DFT results

Within hybrid DFT (HSE06), Ruddlesden–Popper Na2La2Ti3O10 is found to have a calculated least direct gap of 3.82 eV. In experiments on it, the band gap is 3.5 eV (powder).
alpha-cadmium indium selenide was studied in r²SCAN+rVV10, where its calculated least direct gap equals 1.35 eV. As measured, it has a smallest direct gap of 1.72 eV (pseudocubic, 300 K, optical).